According to r2SCAN, Na3TmSi2O7 in P63 (remark: 4f moments left out) has a voltage to remove the most loosely bound sodium atom of 4.61 V, a volume occupied by the most loosely bound sodium atom of -3.6 Å³, a binding energy of the most weakly bound Na atom of 4.61 eV, a change in total magnetization of the cell upon extraction of one sodium atom of 0.99 μ_B and a V$_{onset}$ for Na extraction of 4.61 V.